Simulation summary

At the r2SCAN+rVV10 with HSE06 band edges level, cubic Ca(110) deposited on half-Heusler YPtSb(110) (remark: this method failed a lab check: a barrier's change between two metals on one substrate) shows an electron barrier of 0.64 eV and a hole barrier of 0.00 eV. According to r2SCAN with HSE06 band edges, Si(111) covered by ScNi₂Ga (remark: this method failed its lab check) has an electron barrier of 0.25 eV and a hole barrier of 0.87 eV. According to r2SCAN+rVV10 with HSE06 band edges, P4/mmm TiAlN2(001) [rock salt (100)] on P42/mnm GeO2(100) (remark: this method failed a lab check: a barrier's change between two metals on one substrate) has an electron barrier of 0.07 eV and a hole barrier of 3.68 eV. According to r2SCAN with HSE06 band edges, CdSe(0001) covered by IrGe (remark: this method failed a lab check: a barrier's change between two contacts on one III–V crystal; this method failed a lab check: a barrier's change between two nitrides or other such compounds on Si or Ge) has an electron barrier of -0.18 eV and a hole barrier of 1.59 eV.